Q: What does r²SCAN give for defect chalcopyrite HgGa2Te4 [I-4]?
A: The magnetic moment per atom is 0.00 μB/atom.

Q: What does r²SCAN give for Cu2S [Pn-3m]?
A: The magnetic moment per atom is 0.00 μB/atom.

Task: estimate the r²SCAN result for LaLuSe2 [Fd-3m].
Answer: magnetic moment per atom 0.00 μB/atom

Q: What does PBE give for CaPtAl [Pnma]?
A: The magnetic moment per atom is 0.00 μB/atom.

Task: estimate the r2SCAN+U result for K2MnPdCl6 [I4/m].
Answer: magnetic moment per atom 0.00 μB/atom

Task: estimate the r2SCAN+rVV10 result for MgMn3Te4 [Pmma].
Answer: magnetic moment per atom 0.00 μB/atom

Task: estimate the r²SCAN result for EuCuO2 [R-3m].
Answer: magnetic moment per atom 1.50 μB/atom

Q: What does r2SCAN+U give for Li2CrO4 [I-42d]?
A: The magnetic moment per atom is 0.00 μB/atom.

Task: estimate the r2SCAN+rVV10 result for GePN3 [Cc].
Answer: magnetic moment per atom 0.00 μB/atom

Task: estimate the PBE result for Nb4N3 [Pm-3m].
Answer: magnetic moment per atom 0.00 μB/atom

Q: What does HSE06 give for Sr2GdTaO6 [I4/m]?
A: The magnetic moment per atom is 0.70 μB/atom.

Q: What does optB86b-vdW give for (H3O)I·H2O [P1]?
A: The magnetic moment per atom is 0.00 μB/atom.

Q: What does PBE give for GdMgPd2 [Fm-3m]?
A: The magnetic moment per atom is 0.00 μB/atom.

Task: estimate the PBE+U result for Fe2O(PO4) [C2/c].
Answer: magnetic moment per atom 0.00 μB/atom

Q: What does r²SCAN give for LaSbTeO6 [P6322]?
A: The magnetic moment per atom is 0.00 μB/atom.

Task: estimate the rev-vdW-DF2 result for TaNbC [P3m1].
Answer: magnetic moment per atom 0.00 μB/atom